compound; space group; theory; mean distance from the Si site to its 6 nearest neighbours [Å]
SiPtO4; P2/m; PBEsol; 1.810
MgSiP2O8; C2/m; r²SCAN; 1.784
Y5Si; C2/m; PBEsol; 2.815